rev-vdW-DF2//r2SCAN+rVV10 gives the etch step *LaBr2 + HBr(g) → *LaBr2-Br + H (on 1 O), where Br is shared with La (HBr splitting its H-Br bond; once the site has reacted with 2 HBr) on hexagonal La2O3(0001) surface, bare (lateral cell size: 1.20 nm²) (remark: not checked against measurements) an energy change on adsorption of the intact reactant (negative if bound) of -0.33 eV and a ΔE (separated reactants → product) of -2.03 eV. r2SCAN gives a Ga atom (bonded to 4 O; 3.13 Å from the defect) at an O vacancy holding two H (charge +2; as one H on metal and a hydroxyl; the missing O was bonded to 1 Ga and 3 Zn; nearest metals Zn at 1.8 Å, Zn at 1.9 Å, Ga at 2.2 Å, Zn at 2.9 Å and Ga at 3.3 Å) in amorphous phase of In-Ga-Zn-O with 1:3:2 cation stoichiometry (remark: not checked against measurements; a learned potential made the glass; without the cell's charged background, about 0.2 eV higher per unit of positive charge; with the core hole its sign may differ) an initial-state chemical shift of the Ga 1s binding energy from its mean in the defect-free film of 0.00 eV and an initial-state contribution to the Ga 1s binding energy shift, referenced to the same atom with no defect present of 0.03 eV. r2SCAN gives rhenium on the aluminum site (ReAl) in 2H-aluminum nitride (M_tot = 1 μ_B at q = +1, M_tot = 0 μ_B at q = 0) (remark: such values missed their lab check) a Franck–Condon energy E_FC in final charge state +1, from the ground-state geometry of initial charge state 0 of 0.71 eV, a Huang-Rhys parameter for charge state +1, from the relaxed geometry of charge state 0 of 17, an effective harmonic phonon energy of the q = +1 potential energy curve in the +1/0 configuration coordinate diagram of 33 meV, a Franck–Condon energy E_FC in final charge state 0, from the ground-state geometry of initial charge state +1 of 0.69 eV, a Huang-Rhys parameter for charge state 0, from the relaxed geometry of charge state +1 of 17 and an effective harmonic phonon energy of the q = 0 potential energy curve in the +1/0 configuration coordinate diagram of 33 meV. PBEsol gives Br atom adsorption on the (110) surface of cubic molybdenum in Im-3m, No. 229 (bulk-terminated stepped (5 4 -1) surface, step edge along [1-11], terrace width 11.5 Å, one Br per 8.1 Å of step length, step site coordinated to 2 Mo on the terrace and 1 Mo at the step edge) (remark: not checked against measurements; on a coarse k-mesh; may be a saddle) an E − E(most stable step site) of 0.29 eV. LDA gives Sc:HfO2 in the antipolar Pbca phase, 12.5 cation% Sc, with compensating V_O on 3.12% of O sites (ε_xx = ε_yy = 0% referred to the polar phase's (111) plane, this phase's own lowest-energy orientation, one SQS realization, Hf28Sc4O62) (remark: not checked against measurements) a total energy relative to the ferroelectric orthorhombic (Pca2_1) film of -4.4 meV per formula unit. LC-ωPBE-D3(BJ)/SMD//B3LYP-D4 predicts that the aqueous cleavage of the Si-O bond of Si(OH)2F-OSi(OH)3 (a cluster model of SiO2) by water (1 further explicit water, in pure water, an alternative to the lowest path found, associative path) (remark: this method missed its lab check) has a Gibbs free energy barrier at 25 °C (largest rise from the reactants or any preceding minimum) of 80.9 kJ mol⁻¹. HSE06 gives interstitial P in Si2CN4 in Aea2 (remark: a lower state may be missing; the carriers may be the host's own; a charge may not be stable; the host's gap may be too narrow; this method missed its lab check) a charge-state transition level (-/2-) referenced to the VBM of 4.64 eV, a charge-state transition level (-/2-) under the CBM of 1.14 eV, a charge-state transition level (2-/3-) referenced to the VBM of 4.93 eV and a charge-state transition level (2-/3-) under the CBM of 0.86 eV. optB88-vdW//rev-vdW-DF2 predicts that C2H5 on Rh(111) with 1.3 hfac nm⁻² preadsorbed (1.57 nm² cell, hfac: hexafluoroacetylacetonate) (remark: the same calculation in rev-vdW-DF2 missed its lab check on clean surfaces; the clean surface's cell may differ in width) has a ΔΔE_ads vs. clean surface (positive = weaker binding) of -0.22 eV. PBE0-D3(BJ)/SMD//B3LYP-D4 gives Si–N bond cleavage in water of the SiRN model cluster Si(SiH3)3–NHSiH3 by HF (3 additional explicit water molecules, 1 M etchant, associative mechanism) (remark: this method missed its lab check; ωB97M-V's Si-N barriers are far below those from measured etch rates) a Gibbs free energy barrier at 25 °C (largest rise from the reactants or any preceding minimum) of 62.8 kJ mol⁻¹ and a log10 k (Eyring, per bond, k in s⁻¹, 25 °C, 1 M etchant) of 1.8. r2SCAN with semicore states predicts that an O atom (bonded to 2 In and 2 Zn at 1.96 to 2.16 Å) in indium zinc oxide (amorphous, 1 In per 3 Zn) (pristine, quenched model 7) (remark: such values missed their lab check; a learned potential made the glass) has an electric quadrupole coupling constant C_Q of the O-17 nucleus of 1.77 MHz. r2SCAN predicts that a Ga atom (bonded to 5 O; to 4 O without the defect; 3.38 Å from the defect) at an O vacancy with one H 2.2 Å away (charge -1; as H on metal; the missing O was bonded to 1 Ga and 3 Zn; the metals nearest to the vacant site are Zn at 1.5 Å, Zn at 1.9 Å, Zn at 2.1 Å, Ga at 2.3 Å and Ga at 3.4 Å) in gallium zinc oxide (amorphous, 1 Ga per 1 Zn) (remark: not checked against measurements; a learned potential made the glass; the structure isn't a minimum in HSE06; metals trap two of the electrons; without the cell's charged background, about 0.2 eV higher per unit of positive charge; with the core hole its sign may differ) has an initial-state chemical shift of the Ga 1s binding energy from its mean in the defect-free film of -0.14 eV and an initial-state contribution to the Ga 1s binding energy shift, referenced to the same atom with no defect present of -0.28 eV. r2SCAN gives an O atom (bonded to 1 In, 1 Ga and 1 Zn; 3.86 Å from the defect) at interstitial H (charge -1; as H on metal; nearest metals Ga at 1.6 Å, Ga at 2.7 Å, Zn at 2.7 Å, Zn at 3.0 Å and Zn at 3.3 Å) in amorphous In-Ga-Zn oxide (In:Ga:Zn = 1:2:1) (remark: such values missed their lab check; a learned potential made the glass; usually not the lowest form at this charge) an electric quadrupole coupling constant C_Q of the O-17 nucleus of 4.99 MHz and an asymmetry parameter η of the electric field gradient tensor of 0.47. r2SCAN+rVV10 gives the ligand transfer F* + B(CH3)3 → CH3* + BF(CH3)2, which hands CH3 to a top Zr atom (originally bonded to 5 F and 3 O) on surface-fluorinated monoclinic ZrO2(-111) (F coverage: 18.0 atoms/nm²) (in-plane supercell area: 1.33 nm2) (remark: the starting site has a lower form; the surface is metastable, as it has a lower form) an equilibrium length of the newly formed C-Zr bond in the optimized product structure of 2.20 angstrom. r2SCAN gives a defect pair of silicon on the hafnium site and niobium on the hafnium site (SiHf–NbHf) in baddeleyite-type hafnium oxide (M_tot = 1 μ_B at q = -2, M_tot = 2 μ_B at q = -3) (remark: may be a broken-symmetry spin state; the pair isn't bound at some charges; such values missed their lab check) a Franck–Condon energy E_FC in final charge state -2, from the ground-state geometry of initial charge state -3 of 0.93 eV, a Huang-Rhys parameter for charge state -2, from the relaxed geometry of charge state -3 of 17, an effective harmonic phonon energy of the q = -2 potential energy curve in the -2/-3 configuration coordinate diagram of 47 meV and an effective harmonic phonon energy of the q = -3 potential energy curve in the -2/-3 configuration coordinate diagram of 41 meV. HSE06 on r2SCAN geometries predicts that an O atom (bonded to 1 In and 2 Ga; 3.98 Å from the defect) at interstitial H (charge +1; as a hydroxyl; nearest metals Ga at 2.6 Å, Ga at 2.6 Å, Ga at 2.7 Å, Ga at 3.1 Å and In at 3.3 Å) in amorphous In-Ga oxide (In:Ga = 1:2) (remark: such values missed their lab check; a learned potential made the glass; includes a lasting rearrangement of the glass) has an electric quadrupole coupling constant C_Q of the O-17 nucleus of 3.53 MHz. LAK on r2SCAN geometries gives a Zn atom (bonded to 4 O; 2.46 Å from the defect) at interstitial H (charge +1; as a hydroxyl; nearest metals Zn at 2.5 Å, Ga at 2.5 Å, Zn at 2.5 Å, Zn at 2.6 Å and Zn at 2.7 Å) in amorphous Ga-Zn oxide (Ga:Zn = 1:5) (remark: such values missed their lab check; a learned potential made the glass) an electric quadrupole interaction constant C_Q(⁶⁷Zn) of 25.1 MHz. PBEsol ΔSCF on r2SCAN+rVV10 geometries gives a surface Si atom (bonded to 4 Ni and Si, and to Ga of the adsorbate; 0.2 Å above the adsorbate-free surface's top heavy atom) beside intact adsorbed GaCl3 on pristine NiSi(010) in the Pnma setting with b as the smallest lattice parameter (coverage 0.89 × 10¹⁴ cm⁻²) (remark: its lab check passed, but had no case like this; the thin slab distorts; the surface is metastable, as it has a lower form; partly dissociated, with a bond stretched by over 18%; at best metastable, as a reacted form is lower) a Si 2p3/2 core-level binding energy (CLBE, Fermi-level reference, aligned to one measured peak) of 99.41 eV and a ΔE_B(Si 2p3/2) relative to the substrate line of -0.36 eV. PBEsol predicts that interfacial diffusion of C at the Rh(111)/Ti(0001) coincidence interface (coincidence lattice with 16:13 surface cells, θ = 13.9°, ε(Ti) = 1.6%, 1.6%) (remark: the same calculation in r2SCAN missed its lab check; an idealized interface; metastable, as the host can rebuild around the defect; the defect probably lies lower away from the interface) has a segregation energy, E_seg, with respect to the most stable bulk site in Rh (negative for attraction) of -0.62 eV. transition-state theory with Eckart tunneling on CCSD(T)//ωB97X-D3(BJ) gives the gas-phase protolysis IrCl3 + HCOOH → Ir(HCOO)Cl2 + HCl (remark: the same calculation in ωB97M-V missed its lab check on rates; overstated, as the saddle lies below the reactants; strong spin-orbit coupling is left out; its basis overbinds saddles with such heavy atoms, so the barrier is probably too low) a log₁₀ of the rate coefficient in cm³ molecule⁻¹ s⁻¹ at 100 °C in the high-pressure limit of -15.4, a log₁₀ of the rate coefficient in cm³ molecule⁻¹ s⁻¹ at 200 °C in the high-pressure limit of -15.2, a log₁₀ of the rate coefficient in cm³ molecule⁻¹ s⁻¹ at 300 °C in the high-pressure limit of -15.0 and a log₁₀ of the rate coefficient in cm³ molecule⁻¹ s⁻¹ at 400 °C in the high-pressure limit of -14.9. r2SCAN+rVV10 predicts that a Cl atom (bonded to Mo, and to Si and Co of the surface; one of 2 alike) of intact adsorbed MoCl5 on clean CoSi2(111) surface with Si–Co–Si trilayer termination (coverage 0.91 × 10¹⁴ cm⁻²) (remark: at best metastable, as a reacted form is lower) has an internuclear distance of the chlorine-molybdenum bond of 2.53 angstrom, an adsorbate–substrate bond distance d(Cl–Si) of 2.41 angstrom, an adsorbate–substrate bond distance d(Cl–Co) of 2.44 angstrom and a vertical position with respect to the top non-H surface atom prior to adsorption of 1.8 angstrom. HSE06 gives near-interfacial H_i defect in an a-La2O3/a-SiO2 stack (z = 2.4 Å into a-SiO2 (z = 0 at interface 1), nearest bonded atoms 1 O at q = +1 and 1 Si at q = -1, ε_F = ε_VBM of a-La2O3, μ set by molecular H2) (remark: one site in one model; includes a wider rearrangement of the stack; not converged with the cell's size; not checked against measurements) a formation energy (q = -1) of 3.94 eV. r2SCAN-D4//ωB97X-D3(BJ) predicts that the gas-phase dissociative electron attachment e⁻ + BMe2(OPh) → BMe2⁻ + OPh (remark: not checked against measurements) has a thermochemical threshold at 0 K of 4.86 eV. r2SCAN ΔSCF on r2SCAN+rVV10 geometries gives a surface Si atom (bonded to 4 Si, and to Cl of the adsorbate; 0.1 Å above the adsorbate-free surface's top heavy atom) beside intact adsorbed HfCl4 on bare Si(111), with adatoms and rest atoms (2×2) (coverage 0.65 × 10¹⁴ cm⁻²) (remark: its lab check passed, but had no case like this; the real surface's full reconstruction is left out; partly dissociated, with a bond stretched by over 18%; at best metastable, as a reacted form is lower) a Si 2p3/2 binding energy (referenced to the vacuum level of the adsorbate-free surface, calibrated to one measured line) of 105.08 eV, a ΔE_B(Si 2p3/2) relative to the substrate line of 1.01 eV, a Si 2p3/2 BE shift from the substrate line (initial-state part only) of 1.13 eV and a final-state (screening) contribution to the Si 2p3/2 binding energy shift from the substrate line of -0.12 eV. HSE06 gives Hg on Si's site in 4H-SiC in P63mc (4H polytype, charge 0, spin 1, on the hexagonal site of Si, about Cs symmetry, nucleus: Hg with 4 C at 2.12 to 2.21 Å, part of the defect, 2.21 Å from the atom with the most spin) (remark: the isotropic part lacks core polarization) a ¹⁹⁹Hg isotropic hyperfine coupling constant A_iso of -976 MHz and an anisotropic ¹⁹⁹Hg hyperfine constant b (A∥ = a + 2b) of -95.1 MHz.